DFT results

1. CaIn2SnO6 (R3): HSE06 calculated energy band gap 3.35 eV